When Bi2 N1 P1 Sr4 (Amm2, No. 38) is calculated with MACE-MPA-0 (machine-learned potential), the atomic volume is 31.6 Å^3/atom.